Q: What does HSE06 give for neutral V_O (site 2 of 2) in MgCO3 (magnesium carbonate) (P321, no. 150) (45 atoms per supercell, pure elements as reference) (remark: doubtful: it includes the strain energy of another functional's geometry)?
A: The formation enthalpy is 5.07 eV.

Task: estimate the r²SCAN+rVV10 result for neutral Ga_In (site 1 of 2) in In2Ga3Al3P8 (Pm, no. 6) (32 atoms per supercell, pure elements as reference).
Answer: formation enthalpy -0.34 eV

Q: What does r2SCAN give for In_Hg (site 2 of 2) in MgCdHgS3 (Cm, no. 8) (1-in-4 replacement)?
A: The a is 21.43 Å, the length of lattice vector b is 4.170 Å, the lattice parameter c is 6.721 Å, the mean distance between the dopant and its 4 nearest neighbours is 2.538 Å and the per-atom volume change ΔV/V0 is 1.413 %.

Q: What does HSE06 give for the ordered CoGa0.2Al0.8 (110) surface (P4/mmm, no. 123) (8.0 Å thick film)?
A: The workfunction is 4.71 eV.

Q: What does PBEsol give for Cu substituting for Pt (4-fold site) in Sr2MnPt3Si4 (C222) (1 in 9)?
A: The ΔE_sub is 1.58 eV.

Task: estimate the PBEsol result for Na5PuO6 (C2/m).
Answer: maximum local spin moment 1.083 μ_B

Q: What does r²SCAN50 give for CsRbH2Br3Cl (C2, no. 5)?
A: The calculated band-gap energy is 8.00 eV.

Task: estimate the HISS result for the ordered AlP0.2Sb0.8 (11-20) surface (R3m, no. 160) (4.3 Å thick film).
Answer: ionization potential 5.98 eV

Task: estimate the HSE06 result for Ag2NiO2 (R-3m, no. 166).
Answer: maximum local spin moment 1.104 μ_B

Task: estimate the r²SCAN+D3(BJ) result for Hf2TaS5Te (P3m1, no. 156).
Answer: a 3.582 Å and lattice parameter c 18.21 Å

Q: What does PBEsol give for the (110) surface of Fe4GaAl5 (P4/mmm) (8.2 Å film)?
A: The mean nearest-neighbour (NN) spacing is 2.461 Å, the film thickness measured between the outermost atomic centers is 7.024 Å and the shortest interatomic distance is 2.389 Å.

Task: estimate the r2SCAN result for the (010) surface of InGa2BAs4 (Cm) (5.9 Å film).
Answer: γ_surf 0.60 J m-2

Q: What does r2SCAN give for Te_Se in orthorhombic perovskite copper selenite (with 12.5% tellurium)?
A: The net spin magnetisation per cell is 8 μ_B and the maximum local spin moment is 0.656 μ_B.

Task: estimate the r²SCAN+D3(BJ) result for CdI2 (cadmium iodide) (R-3m, no. 166).
Answer: CBM effective mass 0.60 m0

Q: What does r2SCAN give for Cu_Si in sinoite (disilicon dinitride oxide) (1-in-16 replacement) (remark: doubtful: the cell isn't fully relaxed)?
A: The net spin magnetisation per cell is 3 μ_B and the maximum local spin moment is 0.963 μ_B.

Task: estimate the HSE06 result for the (100) surface of TiCrN (P4/nmm) (4.4 Å film) (remark: doubtful: this k-mesh is coarse for a metal).
Answer: workfunction 3.45 eV